crystal & case & method & remark & result \\
\hline
Si(100)-(2×1), with one H on each dimer atom & reaction Si-H* + Si(nPr)Cl3 → Si-Si(nPr)Cl2* + HCl (ligand exchange on a hydrogen-ended surface), 1.18 nm² cell & rev-vdW-DF2//r²SCAN+rVV10 & not checked against measurements & adsorption energy before reaction, E(adsorbed) − E(separated) -0.39 eV; E(separated products) − E(separated reactants) 0.40 eV; reaction energy ΔE, separated reactants → adsorbed products (before desorption) 0.18 eV; desorption energy of the gaseous product 0.22 eV \\
α-cristobalite SiO2(101) with 4.9 single silanols per nm² & etch step (*O)3Si(OH) + HBr(g) → (*O)3SiBr + H2O(g) (HBr replacing OH), 1.63 nm² cell & RPBE//r²SCAN+rVV10 & not checked against measurements & E$_{ads}$ of the reactant prior to reaction (more negative = stronger binding) -0.08 eV; energy of reaction between the separated reactants and the separated products 0.25 eV; most favorable ΔE$_{r}$ among the sites examined, with reactants and products both at infinite separation 0.21 eV; reaction energy before product desorption, relative to the separated reactants -0.03 eV; product desorption energy 0.28 eV \\